hexagonal Hf2InO (space group P63/mmc)
functional: mBEEF
enthalpy of formation: -1.29 eV per atom

Hf3Zr2In3 (space group Immm)
functional: MACE-MPA-0 (machine-learned potential)
enthalpy of formation: -0.18 eV per atom

tetragonal NbRhPtPd (space group P4mm)
functional: HSE
enthalpy of formation: -0.45 eV per atom

monoclinic In2Sc3AlN6 (space group Pm)
functional: r²SCAN
enthalpy of formation: -1.25 eV per atom

orthorhombic Fe2Pt2Ni3 (space group Cmmm)
functional: GGA-PBEsol
enthalpy of formation: -0.02 eV per atom

tetragonal Ba6MgCu (space group I4/mmm)
functional: HSE
enthalpy of formation: 0.03 eV per atom

monoclinic Mg2Ge2P3As (space group Pm)
functional: SevenNet-0 (machine-learned potential)
enthalpy of formation: -0.27 eV per atom

monoclinic La3Tl4Sn2 (space group C2/m)
functional: r²SCAN
enthalpy of formation: -0.59 eV per atom

trigonal TiNb3C2P2 (space group P3m1)
functional: r²SCAN
enthalpy of formation: -1.01 eV per atom

CuAu-ordered In0.5Ga0.5Sb
functional: PBEsol+D3
remark: doubtful: it includes the strain energy of another functional's geometry
enthalpy of formation: -0.09 eV per atom

In5Al2N3As4 (space group R3m)
functional: PET-OMAD-S (machine-learned potential)
enthalpy of formation: -0.03 eV per atom

monoclinic K3Ag2AuAs2 (space group P2/c)
functional: r²SCAN
enthalpy of formation: -0.50 eV per atom

monoclinic Cu2In3Sb2 (space group C2/m)
functional: optB88-vdW
remark: doubtful: it includes the strain energy of another functional's geometry
enthalpy of formation: 0.15 eV per atom

triclinic Ba4Cu2Au (space group P1), P1 order
functional: optB88-vdW
remark: doubtful: it includes the strain energy of another functional's geometry
enthalpy of formation: -0.10 eV per atom

tetragonal Cd2ZnSe2Te (space group I-4m2)
functional: GGA-PBEsol
enthalpy of formation: -0.50 eV per atom

Mn4Al (space group I4/m)
functional: GGA-PBEsol
enthalpy of formation: -0.12 eV per atom